Simulation summary

## ordered Cs0.25Rb0.25K0.5Br (P2/m)
r2SCAN results
lowest ω_opt(Γ) (< 0 if imaginary): 32.47 cm^-1
mean high-frequency relative permittivity: 2.448
direction-averaged n(0): 1.565

## chalcopyrite InAgSe2, uniaxial strain ∥ [110]: -4.5%, transverse dimensions constant
HSE06 results
lowest ω_opt(Γ) (< 0 if imaginary): 22.01 cm^-1

## AlB2-type HfB2 (P6/mmm), uniaxial strain ∥ [11-20]: +3%, transverse dimensions constant
rev-vdW-DF2 results
lowest ω_opt(Γ) (< 0 if imaginary): 422.1 cm^-1

## Zn4AgInLa6 (I4/mmm)
r2SCAN results
lowest ω_opt(Γ) (< 0 if imaginary): 26.27 cm^-1

## Ti3La4O12 (R-3), under biaxial strain of +2.4% in the (11-20) plane, other dimensions fixed
PBEsol results
lowest ω_opt(Γ) (< 0 if imaginary): 60.36 cm^-1
mean high-frequency relative permittivity: 6.029
direction-averaged n(0): 2.455

## InRhPtHf (F-43m)
HSE06 results
lowest ω_opt(Γ) (< 0 if imaginary): 76.12 cm^-1

## PdLaBa2O6 (Fm-3m)
PBEsol results
lowest ω_opt(Γ) (< 0 if imaginary): -82.25 cm^-1

## ordered AgInSe1.5S0.5 (Pm), uniaxial strain ∥ [010]: +1%
PET-OMat-S (machine-learned potential) results
lowest ω_opt(Γ) (< 0 if imaginary): 21.07 cm^-1

## rhombohedral graphite (C) (R-3m), at 2 gigapascals
rev-vdW-DF2 results
lowest ω_opt(Γ) (< 0 if imaginary): 850.2 cm^-1

## Zn2NiCuSr (Cmcm), using the SrNiAuZn2 cell parameters
MACE-MPA-0 (machine-learned potential) results
lowest ω_opt(Γ) (< 0 if imaginary): 45.64 cm^-1

## ordered In0.5Ga0.5SeI (Cm)
r2SCAN+D3(BJ) results
lowest ω_opt(Γ) (< 0 if imaginary): 28.00 cm^-1

## CuGaC4N4 (P-43m), +1.5% uniaxial strain along [111], other dimensions held
r2SCAN results
lowest ω_opt(Γ) (< 0 if imaginary): 72.07 cm^-1
mean high-frequency relative permittivity: 2.759
direction-averaged n(0): 1.661
optical birefringence (extraordinary minus ordinary): 0.010